DFT results

Formula; Symmetry; Case; Theory; Result
Ag8Cd15Al8WO32; No. 82; -; r2SCAN; calculated band gap 0.00 eV
Cu6ZnAl3 intermetallic; No. 11; -; r2SCAN; incompressibility 141 GPa
Gd2SnO5; Pnma; -; r2SCAN; enthalpy of formation -3.01 eV/atom
FeNi2B; Pnma; -; r2SCAN; net spin moment 0.82 μ_B/atom
Y5SiTe5; No. 12; -; r2SCAN+rVV10; incompressibility 54 GPa
HgN3; P21/c; -; r2SCAN+rVV10; "modulus of rigidity 11 GPa; Young's modulus 30 GPa"
NaCl-type CdS; -; N interstitial (N_i); r2SCAN; "V(host + one N atom) − V(host) 11.9 Å3; M_tot(host cell + one N atom) − M_tot(host cell) 1 Bohr magnetons"
magnesium cadmium sulfide MgCd3S4; No. 31; neutral S vacancy (V_S), S-rich; r2SCAN; formation enthalpy 3.08 eV